According to PBEsol, a (001) film of yttrium nickel silicide (Y<sub>2</sub>NiSi<sub>2</sub>) (~9 Å thick, indexed on the ordered crystal's axes, outermost Y replaced by La) has a density of states within about 0.2 eV of the Fermi energy of 0.683 states/eV per atom. According to HSEsol, a sheet of Sn<sub>2</sub>Ge<sub>2</sub>S<sub>3</sub>Se<sub>5</sub> [Pm] (number of layers: 1) has a calculated E<sub>g</sub> (direct) of 1.163 eV. According to r2SCAN, CrAu12In3 [P4/mmm] has a unit-cell parameter a of 4.187 Å and a c-axis lattice parameter of 16.48 Å. According to HISS, a (100) slab of sodium magnesium indium selenide (NaMg<sub>2</sub>InSe<sub>4</sub>) [I-42m] (slab thickness = 6.2 Å) has a calculated bandgap of 2.61 eV. At the r2SCAN+SOC level, a (010) slab of Pd<sub>3</sub>Au<sub>4</sub>Cu intermetallic [C2/m] (slab thickness = 4.0 Å) shows a work function Φ of 5.32 eV. According to HSE06, a neutral Te vacancy (V<sub>Te</sub>) (site 3 of 7) in cadmium mercury zinc telluride (Cd<sub>2</sub>Hg<sub>3</sub>Zn<sub>2</sub>Te<sub>7</sub>) [Cm] (relative to the pure elements, supercell of 42 atoms) (remark: doubtful: it includes the strain energy of another functional's geometry) has a formation energy E<sub>f</sub> of 2.03 eV. According to HSE06, hafnium tantalum silicide (Hf<sub>2</sub>Ta<sub>3</sub>Si<sub>4</sub>) [P2<sub>1</sub>/c] has a density of states within about 0.4 eV of the Fermi energy of 0.283 states/eV per atom. At the WC level, a (100) slab of Mn<sub>2</sub>Pd<sub>3</sub>Au<sub>6</sub> intermetallic [C2/m] (slab thickness = 8.6 Å) shows a net magnetic moment μ of 0.83 μ_B/atom. According to WC, a Cd dopant on a Zn site (Cd<sub>Zn</sub>) (site 1 of 2) in MgTiRh<sub>4</sub>Zn<sub>2</sub> intermetallic [P4/mmm] (1 out of 8) has a density of states within about 0.4 eV of the Fermi energy of 0.443 states/eV per atom. According to r2SCAN+D3(BJ)-ATM, Sc5Cu4Al [P4/mmm] has a formation energy per atom of -0.34 eV/atom. At the r2SCAN level, a (100) slab of Ag<sub>2</sub>InGaSe<sub>2</sub>Te<sub>2</sub> [C2] (slab thickness = 9.3 Å) (remark: doubtful: the cells may differ in a second way, such as a distortion that only some of them made, so their differences needn't come from the stated change) shows an electron affinity χ of 3.83 eV. At the PET-OMat-S (machine-learned potential) level, Al8Si [I4/mmm] shows a formation energy per atom of 0.04 eV/atom.